According to r2SCAN+rVV10, LaNaTe2 in R-3m has an atomic volume of 34.2 Å³ per atom.
At the r2SCAN meta-GGA level, the (102) surface of ordered Mg0.5Zn1.5NbIr in I-42d shows a surface energy of 1.96 J m⁻².
According to r2SCAN+rVV10, the (10-13) surface of TiZr2C2 in P-3m1 has a surface energy of 2.04 J m⁻².
According to SCAN, Rh2Ag2O7 in Fd-3m has a maximum magnetic moment on an individual atom of 0.59 Bohr magnetons, a saturation magnetisation μ_0M_s of 0.28 T, a modulus of the electron spin polarization P(EF) of 85 % and a FM stabilisation energy against the most favourable competing order of 36 meV per magnetic atom.
According to r2SCAN meta-GGA, NiAg4O in R3m has an atomic volume of 15.1 Å³ per atom.
According to r2SCAN meta-GGA, Al2Cu3Ca in Pnma has a total magnetic moment per atom of 0.00 μB per atom.
At the r2SCAN+rVV10 level, a neutral Ag vacancy in Cs2AgTaTe4 in Fddd (Ag-rich) shows an E_f of 1.09 eV.
According to r2SCAN meta-GGA, the (11-21) surface of Ga2Zn2O5 in P63/mmc has a surface energy of 1.18 J m⁻².
At the r2SCAN meta-GGA level, HfPbSr2Si2O10 in P-1 shows a ΔEf of -2.93 eV/atom.
According to r2SCAN meta-GGA, Al19Ni8Li9H in Cm (spin-restricted) has an atomic volume of 12.5 Å³ per atom.
According to r2SCAN meta-GGA, the (10-11) surface of Hf2Hg in P63/mmc has a work function φ of 4.03 eV.
According to HSE06 hybrid DFT, OsTi7Al16O40 in Pmm2 has a calculated Eg (with SOC) of 2.04 eV, a crystallographic density Dx of 4.08 g/cm³ and an E_compound − E_competing phases of 36 meV per atom.
At the r2SCAN meta-GGA level, the (100) surface of PtCd in Pmma shows a surface energy of 0.94 J m⁻².
According to r2SCAN+rVV10, the (001) surface of CuI in Pnma has a valence band maximum below the vacuum level of 5.01 eV. As measured, CuI (F-43m) has an ionisation energy of 6 eV (photoemission threshold).
At the r2SCANh level, ilmenite-type ZnTiO3 in R-3 shows a total magnetic moment per atom of 0.00 μB per atom.
According to r2SCAN meta-GGA, Zr5Si4 in P41212 has an equilibrium crystal shape (ECS) elongation of 1.03, a flatness of the Wulff polyhedron of 1, a proportion of the equilibrium particle surface occupied by the dominant facet type of 30 %, an average surface energy of the equilibrium crystal shape of 1.95 J m⁻², an E_form (5 nm NP) of -0.673 eV/atom and a Wulff shape sphericity Ψ of 0.97.
At the HSE06 hybrid DFT level, Cu3AlSiSe5 in Cc shows a ΔEf of -0.55 eV/atom.
According to DFT (PBEsol), NaLiHfZr3N6 in P3112 has a ΔEf of -1.50 eV/atom.
At the r2SCAN meta-GGA level, the (10-10) surface of CaAl3 in P63/mmc shows a work function φ of 3.37 eV.
At the r2SCAN meta-GGA level, the (001) surface of LaCo9Ge4 in I4/mcm shows a surface energy of 1.66 J m⁻².
At the HSE06 hybrid DFT level, WMg3O6 in R-3 shows a ΔEf of -2.57 eV/atom.
According to HSE06 hybrid DFT, BaReF6 in R-3m has a calculated direct band gap of 5.90 eV.
At the r2SCAN+rVV10 level, half-Heusler LiMgSb in F-43m shows a bulk elastic modulus of 39 GPa.
According to r2SCAN+rVV10, Mo16V16O87Te in R3m (spin-restricted) has a ΔEf of -2.15 eV/atom.
According to HSE06 hybrid DFT, Zr4O11H6 in C2 has a calculated direct band gap of 5.40 eV.
According to r2SCAN-L, Al2Rh3Ti in Cmme has an atomic volume of 13.9 Å³ per atom.
At the r2SCAN+rVV10 level, RaSmCdPSe2 in Pnma shows a bulk elastic modulus of 50 GPa.
According to r2SCAN0, BiAgF4 in Cm (spin-restricted) has a calculated Eg of 5.31 eV.
According to r2SCAN meta-GGA, the (321) surface of Al4CuNi3 in Im-3m (spin-restricted) has a surface energy of 1.85 J m⁻².
According to r2SCAN meta-GGA, Sc4CsGeS4 in R-3m has an atomic volume of 21.6 Å³ per atom.
According to G0W0 from r2SCAN, cubic SnBaO3 (start: r²SCAN) has a smallest direct quasiparticle gap from G0W0 on top of r2SCAN of 3.43 eV and an energy of the minimum direct gap above Eg in r²SCAN-based G₀W₀ of 0.46 eV. In experiments on SnBaO3 (Pm-3m), the smallest direct gap is 3.5 eV (single crystal, onset of direct absorption, approximate, ellipsometry).
According to HSE06 hybrid DFT, In5Tl4KSe10 in I4/mcm has a calculated Eg of 1.37 eV.